Calculated properties

CaSrGe in F-43m, No. 216 | PET-OMat-S+D3(BJ) (machine-learned potential) | lowest zone-center optical phonon frequency (negative if imaginary): 141.2 cm-1
NbZr3HfN5 in Imm2, No. 44 | SevenNet-l3i5 (machine-learned potential) | lowest zone-center optical phonon frequency (negative if imaginary): 94.42 cm-1
Ag2SiTe3 in Cc, No. 9 | MACE-MPA-0 (machine-learned potential) | lowest zone-center optical phonon frequency (negative if imaginary): 27.79 cm-1
PdSr2 in I4/mcm, No. 140 | DFT (PBEsol) | lowest zone-center optical phonon frequency (negative if imaginary): -34.01 cm-1
NbTa2 in I4/mmm, No. 139 | MACE-MPA-0 (machine-learned potential) | lowest zone-center optical phonon frequency (negative if imaginary): 125.7 cm-1
AlAu4Mg2Sr in R-3m, No. 166 | MACE-MPA-0 (machine-learned potential) | lowest zone-center optical phonon frequency (negative if imaginary): 43.04 cm-1
SnAgPd4 in C2/m, No. 12 | DFT (PBEsol) | lowest zone-center optical phonon frequency (negative if imaginary): 103.1 cm-1
ZnPtBa in P6_3/mmc, No. 194 | PET-OMat-S (machine-learned potential) | lowest zone-center optical phonon frequency (negative if imaginary): 45.34 cm-1
MnSi2 in I4/mmm, No. 139 | r2SCAN meta-GGA | lowest zone-center optical phonon frequency (negative if imaginary): 284.4 cm-1
CuRh5Y6 in Cmmm, No. 65 | DFT (PBEsol) | lowest zone-center optical phonon frequency (negative if imaginary): 66.97 cm-1
Sc2NiAs in Amm2 | DFT (PBEsol) | lowest zone-center optical phonon frequency (negative if imaginary): 131.9 cm-1
Ti2TaO6 in P4_2/mnm, No. 136 | SevenNet-l3i5 (machine-learned potential) | lowest zone-center optical phonon frequency (negative if imaginary): 65.91 cm-1
PtTa2 in I4/mmm, No. 139 | EAM (force field) (remark: doubtful: it relaxed to a cell whose proportions differ from the given one's by over 8%) | lowest zone-center optical phonon frequency (negative if imaginary): 56.26 cm-1
IrRh4Al5 in P4/mmm | DFT (PBEsol) | lowest zone-center optical phonon frequency (negative if imaginary): 71.93 cm-1
AlZn4Cu4 in I4/mmm, No. 139 | PET-MAD-S 1.6 (machine-learned potential) | lowest zone-center optical phonon frequency (negative if imaginary): 110.9 cm-1
ZrAuZn2 in F-43m | PET-OMat-S (machine-learned potential) | lowest zone-center optical phonon frequency (negative if imaginary): 110.8 cm-1
ordered InP0.4Sb0.6 in Immm, No. 71 | SevenNet-l3i5 (machine-learned potential) | lowest zone-center optical phonon frequency (negative if imaginary): -44.75 cm-1
AlCo2Mo in P4/mmm, No. 123 | DFT (PBEsol) | lowest zone-center optical phonon frequency (negative if imaginary): 176.3 cm-1
LaHCl2 in R3m, No. 160 | rVV10 | lowest zone-center optical phonon frequency (negative if imaginary): 146.4 cm-1
SnPtSc2 in P2_1/m, No. 11 | PET-MAD-S 1.6 (machine-learned potential) | lowest zone-center optical phonon frequency (negative if imaginary): 75.19 cm-1
In2TiF6 in C2/m | DFT (PBEsol) | lowest zone-center optical phonon frequency (negative if imaginary): 32.30 cm-1
GaNb4Sb2 in I4/mcm, No. 140 | PET-OMat-S (machine-learned potential) | lowest zone-center optical phonon frequency (negative if imaginary): 74.63 cm-1
InNi2Y in P6_3/mmc, No. 194 | MACE-MPA-0 (machine-learned potential) | lowest zone-center optical phonon frequency (negative if imaginary): 68.09 cm-1
SnAg2Y2 in P4/mbm, No. 127 | DFT (PBEsol) | lowest zone-center optical phonon frequency (negative if imaginary): 60.51 cm-1